First-principles data

hexagonal perovskite Ba5Ta4O15; r2SCANh; theoretical band gap 4.5 eV [experiment: optical gap = 4.06 eV (undoped)]